DFT results

Compound & Space group & Functional & Calculated smallest direct gap [eV] \\
\hline
SrZrO₂S & P4/mmm & GW (G0W0 from PBEsol) & 3.692 \\
CdZn₂S₃ & R3 & PBE+D3 & 1.539 \\
antifluorite Na₂Te & - & GW (G0W0 from PBE) & 3.400 \\
TiGeO₄ & Cmmm & B3LYP & 3.084 \\